Ti5Si3 in P63/mcm, N migration by the interstitial mechanism / RPBE on rescaled r2SCAN geometries (remark: not checked against measurements) / migration barrier for diffusion along [001] (without zero-point energy) 2.83 eV / migration barrier for diffusion along [001] (with zero-point energy from r2SCAN) 2.82 eV